orthorhombic Sr$_{3}$Pt$_{4}$Sb$_{4}$ [Immm, #71]
functional: r2SCAN+rVV10
electronic DOS at the Fermi energy: 0.28 per eV per atom